First-principles data

Calculations on Rh₆CoNiAl₈ in I4/mmm, tetragonal with MN12-L yield a D(E) averaged from about 0.4 eV below to about 0.4 eV above EF of 0.332 states/eV per atom.
With r2SCAN, we obtain for Y₃AsS in P2₁/m, monoclinic (in the unit cell of Sc₃AsS) a D(E) averaged from about 0.2 eV below to about 0.2 eV above EF of 0.657 states/eV per atom.
Calculations on BaBi₂Al₂O₇ in R32, rhombohedral with PBEsol+D3(BJ) (remark: doubtful: it includes the strain energy of another functional's geometry) yield a ΔEf of -2.32 eV per atom.
With HSE06, we obtain for Sc₂Pt₆B in Fm3̄m, cubic a volume per atom of 15.1 Å3/atom.
With r2SCAN, we obtain for MgPb5Se6 in R32 an orientationally averaged effective hole mass (harmonic average) of 0.262 m₀.
Calculations on Rb₂NbSeCl₅ in I4mm, tetragonal with PET-MAD-S 1.6 (machine-learned potential) yield a softest optical mode frequency at q = 0 (negative if unstable) of 26.46 1/cm.
Calculations on CoPtNi2 in P4/mmm with PBEsol yield a volume per atom of 11.7 Å3/atom.
Calculations on AgCu₇ in Fm3̄m, cubic with GFN1-xTB (tight binding) yield a K0 of 82 GPa.